We ran MS-PBEl on Ruddlesden-Popper Sr3Fe2O6 (I4/mmm) (remark: not the ground state) and found that its net magnetization is 0.84 μB/atom.

When a beryllium dopant on a palladium site (Be_Pd) in CsCl-type InPd (site fraction 1/16) is calculated with DFT-HSE06 (remark: doubtful), the energy of substitution is 2.59 eV.

We ran HSE03 on a two-dimensional crystal of BO₃Sb (#2) (layer count 4) and found that its CBM depth below vacuum is 2.44 eV.

When a neutral chromium-site vacancy (V_Cr) in CrNi₇ (#123) (supercell size: 32 atoms) is calculated with DFT-PBEsol (remark: doubtful: the cells may be in different spin or electronic states, so their differences needn't come from the stated change), the spin polarisation in the vicinity of the Fermi level is -29.29 %, the total spin magnetic moment of the cell is 9.612 Bohr magnetons and the largest single-site spin moment (m_max) is 1.134 Bohr magnetons.

We ran r²SCAN+SOC on a neutral Rh vacancy in La2RhGe (Amm2) (24-atom cell) and found that its electronic density of states near the Fermi level (within about 0.4 eV) is 0.706 states/eV per atom.

We ran B3PW91 on defect chalcopyrite Al₂Te₄Zn and found that its calculated widest gap in the density of states around EF is 2.886 eV and its calculated energy gap between occupied and unoccupied states is 2.886 eV.

When a zinc dopant on an aluminum site (Zn_Al) (site 3 of 4) in Al₉TaTi₂ (#2) (site fraction 1/18) is calculated with DFT-r2SCAN, the energy of substitution is 0.52 eV.

We ran DFT-HSE06 on TiAl2 (Cmmm) and found that its electronic density of states near the Fermi level (within about 0.4 eV) is 0.330 states/eV per atom.

We ran PBEsol+DMFT on AgCo₂Sb₄ (#12) and found that its calculated band gap Eg is 0.00 eV.

When NiRuSn₂Ta₂ (#122) is calculated with DFT-PBEsol, the atomic volume is 18.4 Å^3/atom.

When a neutral rubidium interstitial (Rbᵢ) in HPoRb₃ (#166) (35-atom supercell, referenced to the pure elements) is calculated with DFT (LDA) (remark: doubtful: it includes the strain energy of another functional's geometry), the formation enthalpy is 2.11 eV.

When a neutral Cu-on-Ru antisite (site 2 of 2) in Ru2IrCuAl4 (P4/mmm) (32-atom cell) is calculated with r²SCAN+rVV10, the electronic density of states near the Fermi level (within about 0.4 eV) is 0.301 states/eV per atom.

When the (112̄0) face of CaGa₂Pt₂Sc (#164) (t_film = 8.7 Å) is calculated with optB88-vdW, the calculated band gap Eg is 0.00 eV.

We ran DFT-r2SCAN on Nb substituting for Pt in Ba4PtO6 (R-3c) (1 in 4) (remark: doubtful) and found that its energy of substitution is -5.93 eV.

When a copper dopant on a nickel site (Cu_Ni) in Ge₂HfNi₂ (#139) (with 10% copper) is calculated with DFT-PBEsol, the electronic density of states near the Fermi level (within about 0.4 eV) is 0.540 states/eV per atom.

We ran DD-r²SCANH+SOC on a neutral barium-site vacancy (V_Ba) (4-fold site) in BaO₃Sn₂ (#5) (supercell size: 36 atoms) (remark: doubtful: the k-mesh, or the interpolation on it, may be too coarse) and found that its calculated energy gap between occupied and unoccupied states is 0.271 eV.

We ran DFT (LDA) on a neutral bismuth interstitial (Biᵢ) in BiCa (#123) (32-atom supercell, Bi-rich conditions) (remark: doubtful: it includes the strain energy of another functional's geometry) and found that its formation enthalpy is 0.67 eV.

When the (101) surface of PdIn4 (P4/nbm) (4.3 Å film) is calculated with DFT-PBEsol, the electronic density of states near the Fermi level (within about 0.2 eV) is 0.430 states/eV per atom.

When the (010) face of B₂CoMn (#26) (t_film = 4.0 Å) is calculated with SevenNet-0 (machine-learned potential), the γ_surf is 2.46 J/m².

When Mg substituting for Cu (9-fold site) in KCu3Se2 (C2/m) (1 in 18) is calculated with DFT-HSE06 (remark: doubtful: it includes the strain energy of another functional's geometry), the energy of substitution is -0.19 eV.

When neutral copper on the iridium site (Cu_Ir) in Al₆Cu₂IrRu₃ (#99) (48-atom supercell, referenced to the pure elements) is calculated with DFT-PBEsol, the formation enthalpy is 1.43 eV.

We ran DFT-PBEsol on neutral bismuth on the tantalum site (Bi_Ta) in BiO₄Ta (#30) (supercell size: 24 atoms) (remark: doubtful) and found that its calculated widest gap in the density of states around EF is 1.554 eV. When undoped BiO4Ta (phase not stated) is measured, the band gap is 2.6 eV.

When a titanium dopant on a niobium site (Ti_Nb) in Hf₂NbSb (#123) (site fraction 1/8) is calculated with SevenNet-l3i5 (machine-learned potential), the energy of substitution is -0.19 eV.

When LaScLu2S6 (Pmn21) is calculated with PET-OMAD-S (machine-learned potential), the formation energy from the elements is -1.89 eV/atom.